DFT results

| Compound | System | Theory | Remark | q_P (IAO, ground state) [e] |
|---|---|---|---|---|
| Si<sub>4</sub>O<sub>5</sub>N<sub>2</sub>/Si(001) | added P atom (bonded to 3 Si at 2.24 to 2.26 Å; 0.9 Å into the Si from the interface) at a Si dangling bond (backed by three Si, a centre of the Pb family) with P in place of the Si (charge 0; 0.9 Å into the Si from the interface) in a stack | HSE06 | one small model of the interface | -0.38 |
| 4H-SiC/SiO<sub>2</sub> heterostructure formed on the polar faces (model no. 4) | added P atom (bonded to 3 C at 1.89 Å; 0.6 Å into the 4H-SiC from the interface at the Si face (0001) of 4H-SiC) at a C dangling bond (backed by three C, a C on a Si site of the top layer) with P in place of the C (charge 0; 0.6 Å into the 4H-SiC from the interface at the Si face (0001) of 4H-SiC) in a stack | HSE06 | one small model of the interface | 0.57 |